Crystal & System & Theory & Remark & ¹⁷O NMR quadrupolar coupling parameter C_Q [MHz] & Electric field gradient asymmetry parameter \\
\hline
InGaZnO4 with an amorphous structure & O atom (bonded to 1 In, 1 Ga and 2 Zn; 3.43 Å from the defect) at interstitial H (charge +1; as a hydroxyl; nearest metals Ga at 2.6 Å, In at 2.6 Å, Zn at 2.6 Å, Zn at 2.9 Å and Ga at 3.2 Å) & r2SCAN & such values missed their lab check; a learned potential made the glass; includes a lasting rearrangement of the glass & 3.23 & 0.55 \\